Simulation summary

At the r2SCAN ΔSCF on r2SCAN+rVV10 geometries level, a surface O atom (bonded to Ga, and to W of the adsorbate; 0.5 Å below the adsorbate-free surface's top heavy atom) beside the adsorbed product of the step O-H* + WF6 → O-WF5* + HF on amorphous InGaZnO4 with 6.9 OH per nm² (coverage 0.86 per nm²) (remark: its lab check passed, but had no case like this; one small patch, and a learned potential made the glass; the surface is metastable, as it has a lower form; the product may have lower forms) shows a core-level O 1s binding energy (from the vacuum level of the adsorbate-free surface, calibrated to one measured line) of 536.63 eV, a core-level O 1s binding-energy shift (relative to the substrate's own line) of 2.08 eV, an initial-state part of the O 1s shift (relative to the substrate's own line) of 1.71 eV and a final-state (screening) part of the O 1s shift (relative to the substrate's own line) of 0.37 eV. At the rev-vdW-DF2//r2SCAN+rVV10 level, the reaction O(surface) + 2 HF(g) → 2 F(surface) + H2O(g) on F-substituted anatase TiO$_2$(101), with 2.6 O/nm² of the initially bare surface replaced by 2 F per O (1.16 nm² surface cell) (remark: not checked against measurements) shows a mean reaction energy (from zero up to this coverage) of -1.31 eV and a mean reaction energy (from 1.7 per nm² up to this coverage) of -1.29 eV. At the PBEsol ΔSCF on r2SCAN+rVV10 geometries level, an O atom (in CH3O; bonded to C, and to Hf of the surface; accepting an H bond from O) of reacted MeOH (split into CH3O (on Hf) and H (on O)) on bare monoclinic-phase HfO$_2$ (001) substrate (surface coverage 0.95 nm⁻²) (remark: not checked against measurements; the surface is metastable, as it has a lower form; other products may be lower) shows a core-level O 1s binding-energy shift (relative to O bonded to H and C in gaseous MeOH) of -2.07 eV. According to r²SCAN, wurtzite AlN with B on 8.33% of the cation sites and Gd on 8.33% of the cation sites (stress-free, one quasi-random Al40B4Gd4N48 cell) (remark: the same calculation in r2SCAN+rVV10 missed its lab check) has an optical permittivity perpendicular to c of 4.64 and an optical permittivity along c of 4.72. At the r2SCAN+rVV10 level, an isolated slab with 6 metal-atom layers built from bulk P21/c ZrO$_2$ in the (001) orientation (O → NH substitution, 2 per 27 Å² on each side) (remark: not checked against measurements) shows a mean cation Bader charge in cation layer 1 (counted from the surface, mean of both faces) of 2.53 e, a mean cation Bader charge in cation layer 2 (counted from the surface, mean of both faces) of 2.64 e and a mean cation Bader charge in cation layer 3 (counted from the surface, mean of both faces) of 2.67 e. According to r2SCAN+rVV10, C$_2$H$_4$ adsorbed on bare α-quartz SiO$_2$(0001) with siloxane-bridge termination (adsorbed without dissociation, 0.70/nm²) (remark: not checked against measurements) has an adsorption energy (negative if bound) of -0.18 eV. According to transition-state theory on rev-vdW-DF2//r2SCAN+rVV10, HfI4 adsorbed on a full inhibitor layer of 3-hexyne (bound by hexyne → C6H9* + ½ H2; 2.7 per nm²) on bare Cu(111) (1.48 nm² cell) (remark: not checked against measurements; the inhibitors move aside, over an unknown barrier; with estimated vibrations) has a Arrhenius activation energy of molecular desorption (250 °C) of 0.98 eV, a log10 of the rate constant of molecular desorption in s⁻¹ (150 °C) of 6.5, a log10 of the rate constant of molecular desorption in s⁻¹ (250 °C) of 8.7 and a log10 of the rate constant of molecular desorption in s⁻¹ (350 °C) of 10.2. According to transition-state theory on r2SCAN+rVV10, the reaction Si-O + HF → Si-F + H-O of one molecule with one Si-O bond in organosilicate glass (SiCOH) with CH2 as a quarter of its bridges (modelled as Si32C16O48H32) (at one 1.63 Å bond picked as typical, with the attacked Si bonded to 4 O, and the leaving O to 2 Si at an angle of 128° to the bond) (remark: not checked against measurements; the glass is a bond-switching model; no tunnelling or back reaction) has a log10 of the prefactor in s⁻¹ (including the zero-point term, 25 °C) of 13.1, a log10 of the rate constant in s⁻¹ (once the molecule is beside the bond, 400 °C) of 0.9, a log10 of the rate per bond in s⁻¹ (in equilibrium with the gas at 1 bar, 400 °C) of -2.9, a log10 of the prefactor in s⁻¹ (including the zero-point term, 400 °C) of 12.5, a log10 of the rate constant in s⁻¹ (once the molecule is beside the bond, 900 °C) of 5.6 and a log10 of the rate per bond in s⁻¹ (in equilibrium with the gas at 1 bar, 900 °C) of 0.7. At the HSE06 on r2SCAN geometries level, an In atom (bonded to 6 O; to 5 O without the defect; 2.75 Å from the defect) at interstitial H (charge -1; as a hydroxyl; nearest metals Zn at 2.5 Å, In at 2.7 Å, In at 2.7 Å, In at 2.9 Å and Ga at 3.1 Å) in non-crystalline In–Ga–Zn oxide with [In]:[Ga]:[Zn] = 4:2:3 (remark: such values missed their lab check, which had only other elements; a learned potential made the glass; it may ionize in a larger cell; metals trap two of the electrons, and in HSE06 such forms are almost never as stable as charge +1) shows a quadrupole coupling C_Q of ¹¹⁵In of 205 MHz. According to HSE06-D3(BJ)//r2SCAN+rVV10, the reaction Ru(dmbd)(CO)3 → Ru(dmbd)(CO)2* + CO (Ru(dmbd)(CO)3 = tricarbonyl(2,3-dimethylbutadiene)ruthenium) on H-passivated Si(100)-2×1 with each dimer atom bonded to one H (1.18 nm² supercell) (remark: r2SCAN+rVV10 missed its lab check on barriers) has an activation barrier (from the adsorbed state) of 1.63 eV and a transition-state energy (relative to the separated reactants) of 0.95 eV. According to PBEsol on HSE06 geometries, the $\mathrm{P_{Ga}}$ defect in ZB gallium(III) arsenide (charge +1, spin 1/2, about C3v symmetry, nucleus: P with 4 As at 2.42 to 2.46 Å, part of the defect, 2.46 Å from the atom with the most spin) has a net spin on the atom (in its Voronoi cell) of 0.110 electrons. According to harmonic transition-state theory on RPBE//rev-vdW-DF2, the reaction Ru(chd)(CO)3* → Ru(cyclo[CH2CHCHCHCHCH])(CO)3* + H* on Ru(0001) precovered with 10.1 H per nm² (1.59 nm² cell, chd: 1,3-cyclohexadiene) (remark: the search may have missed a lower arrangement of the layer; may be too fast, as any rise to the separated fragments isn't counted) has a log10 of the forward rate constant in s⁻¹ (200 °C) of 3.3, a log10 of the forward rate constant in s⁻¹ (300 °C) of 5.2, a log10 of the forward rate constant in s⁻¹ (400 °C) of 6.6 and a log10 of the reaction probability per collision from the gas (300 °C, if the layer doesn't block it) of -11.4. According to rev-vdW-DF2, the reaction Ir(acac)(CO)2* → Ir(acac)(CO)* + CO* on Si-terminated IrSi(011) (axes b < a < c) (acac: acetylacetonate) (remark: this method puts whole depositions too far uphill) has a reaction energy (each species adsorbed separately) of -0.99 eV. At the r²SCAN level, N at the coincidence interface of Ru(0001) with N-terminated WC-type TaN(0001) (areal solute density 1/1.01 nm⁻², commensurate 16:13 surface cells, θ = 13.9°, ε(TaN) = 2.2%, 2.2%) (remark: not checked against measurements; an idealized interface, with no sites tried inside the TaN; the fracture surfaces are metastable) shows a free-surface segregation energy from an interstitial site in bulk Ru (negative if bound) (solute on the TaN fracture surface) of -0.78 eV. According to TASK, the Ge_2Si≡Ge• defect near the interface of SiO$_2$ on unstrained Si$_{0.25}$Ge$_{0.75}$(001) (located in Si$_{0.25}$Ge$_{0.75}$, interface 2 at a distance of 0.5 Å) (remark: one site in one model; the same calculation in HSE06 failed its lab check on Si and SiC) has a transition level above valence band of Si0.25Ge0.75 (0/-1) of 0.22 eV. At the r2SCAN molecular dynamics level, the recoil ejection of GeCl from the surface of Cl-terminated Si$_{0.5}$Ge$_{0.5}$(100)-(2×1) (one Cl per dimer atom) (kick 25° from the outward normal at a random open azimuth to the group GeCl as a whole, which has 2 Ge-Ge and 1 Ge-Si bonds to the surface and whose Ge lies 2.05 Å below the highest atom, 1.22 nm² cell at 0 K, one trajectory after a recoil of 7.157 eV) shows a gain in potential energy (at 17.99 fs) of 1.07 eV, a gain in potential energy (at 34.51 fs) of 2.64 eV, a gain in potential energy (at 57.57 fs) of 3.88 eV, a gain in potential energy (at 85.19 fs) of 4.45 eV, a gain in potential energy (at 113.01 fs) of 4.88 eV and a gain in potential energy (at 148.78 fs) of 5.18 eV. According to transition-state theory on optB88-vdW//r2SCAN+rVV10, the reaction [C5H7O2]* + Mo(C6H6)2 → [C5H7O2]Mo(C6H6)* + C6H6 at a full inhibitor layer of acetylacetone (enol) (bound by Hacac → C5H7O2* + ½ H2; 3.4 per nm²) on clean TiN(100) surface (1.78 nm² slab cell, gas phase at 10 Pa) (remark: not checked against measurements; a higher saddle may lie on the way; a spectator ligand has slipped on or left its metal; a structure isn't fully relaxed; an unconfirmed saddle; its electronic state is in doubt; with estimated vibrations) has a log10 of the net rate per site in s⁻¹, ignoring competing reactions (150 °C) of -38.5, a log10 of the net rate per site in s⁻¹, ignoring competing reactions (250 °C) of -31.1 and a log10 of the net rate per site in s⁻¹, ignoring competing reactions (350 °C) of -26.1. At the ωB97M-V/C-PCM//B3LYP-D4 level, the aqueous cleavage of the Si-O bond of Si(OH)2-O in the ring Si(OH)2O(Si(OH)2O) (a cluster model of strained SiO2) by acid hydrolysis with H3O⁺ (1 M etchant, 3 more waters treated explicitly, associative channel) (remark: this method missed its lab check; the vibrations don't confirm a saddle; probably too high, as the hydronium must stay beside the bond) shows a Gibbs energy of the second transition state relative to the separated reactants (Si-O breaks and 2 H transfers, 25 °C) of 54.0 kJ/mol. At the r2SCAN+rVV10 level, the reaction Si-CH3 + HF → Si-F + CH4 of one molecule with one Si-CH3 bond in OSG (SiCOH) with one methyl group per three Si atoms (modeled as Si$_{30}$C$_{10}$O$_{55}$H$_{30}$) (average of 3 typical bonds) (remark: this method missed its lab check on reaction energies; the glass is a bond-switching model) shows a reaction energy (from the free gas and the empty glass, with the by-product removed to the gas, negative if favourable) of -1.53 eV. According to HSE06 on r2SCAN geometries, an O atom (bonded to 3 In and 1 Ga; 2.73 Å from the defect) at an O vacancy (charge 0; the missing O was bonded to 2 In and 2 Ga; nearest metals Ga at 1.8 Å, In at 1.9 Å, Ga at 2.2 Å, In at 2.7 Å and Ga at 3.3 Å) in amorphous In-Ga oxide (In:Ga = 3:1) (remark: such values missed their lab check; a learned potential made the glass; it may ionize in a larger cell) has a quadrupole coupling C_Q of ¹⁷O of -2.12 MHz. According to transition-state theory on rev-vdW-DF2//r2SCAN+rVV10, the reaction AlEt3 → C6H14Al* + H* (by C-H scission; AlEt3 = triethylaluminium) at a full inhibitor layer of butanethiol (bound by BuSH → C4H9S* + ½ H2; 5.9 per nm²) on bare Mo(110) slab (1.54 nm² slab cell, gas phase at 10 Pa) (remark: not checked against measurements; a structure isn't fully relaxed; from a constrained structure, not a true saddle; the final products' energy is unknown; the inhibitors move aside, over an unknown barrier; with estimated vibrations) has a log10 of the net rate per site in s⁻¹, ignoring competing reactions (150 °C) of -34.5, a log10 of the net rate per site in s⁻¹, ignoring competing reactions (250 °C) of -28.5 and a log10 of the net rate per site in s⁻¹, ignoring competing reactions (350 °C) of -24.3. At the r²SCAN level, the O knock-on in Al$_2$O$_3$ (aluminium oxide) (corundum, PKA CN = 4 (Al), N = 190 atoms, T = 0 K, impulse ~3° off [-1010] and 48° off a PKA→ligand vector, impact parameter b = 0.1 Å for the O atom 2.5 Å ahead, one MD run with E$_{PKA}$ = 22.6 eV) (remark: not checked against measurements) shows a potential energy over the perfect crystal's (at the trajectory's highest frame) of 17.62 eV. According to PBEsol, the band of the Si-C stretch of CH3 bonded to Si (mixed with the rock of CH3 bonded to Si; 2 modes per cell) at the reacting site after the step O-H* + SiMe3(NMe2) → O-SiMe3* + HNMe2 on (0001)-oriented SiC (4H polytype) with one OH bonded to each uppermost silicon atom (cell area 1.0 nm²) (remark: not checked against measurements; an idealized termination; the product may have lower forms; rough, from few k-points) has an infrared intensity (per cell, summed over both in-plane directions) of 1.8 km/mol. According to PBEsol on r2SCAN+rVV10 geometries, the 4-formula-unit SrTiO$_3$ perovskite supercell with 1 Ba substituted for Sr ((001) film clamped to the lattice of SrVO3, space group Cmm2, pseudocubic axes a ≤ b) (remark: not checked against measurements; for one orientation of the dopants) has a mean Born effective charge of Ti along a of 7.18 e, a mean Born effective charge of Ti along b of 7.07 e, a mean Born effective charge of Ti along c of 5.41 e, a mean Born effective charge of O along a of -3.26 e, a mean Born effective charge of O along b of -3.22 e and a mean Born effective charge of O along c of -2.71 e.